We ran r2SCAN0 on rubidium chlorate (R3m) and found that its formation enthalpy is -0.76 eV atom⁻¹. Measurements on it find a formation enthalpy of -402.9 kJ/mol (298 K).
When RhPdAs (P4/nmm) is calculated with r2SCAN meta-GGA, the formation enthalpy is -0.49 eV atom⁻¹.